Simulation summary

1. tetragonal MnRh4In3 [P4/mmm]: r²SCAN+DMFT at 600 K with a fixed double counting, paramagnetic Eg (DMFT, paramagnetic) 0.0 eV, DMFT local moment μ_loc (instantaneous) 4.208 μB, long-lived local magnetic moment (DMFT) 4.12 μB
2. cubic LaPtSb [F-43m]: r²SCAN relative energy of the ZrBeSi-type structure -39 meV/atom